According to DFT (r2SCAN), CmFeAsO in P4/nmm has a mean Bader volume per curium atom of 18.1 Å³, a mean Bader atomic volume of iron of 13.0 Å³, a mean Bader atomic volume of arsenic of 24.8 Å³ and a mean Bader atomic volume of oxygen of 12.1 Å³.
According to DFT (r2SCAN), BaCa2PdO5 in Immm has a mean Bader atomic volume of barium of 23.3 Å³, a mean Bader atomic volume of calcium of 11.8 Å³, a mean Bader atomic volume of palladium of 10.3 Å³ and a mean Bader atomic volume of oxygen of 13.6 Å³.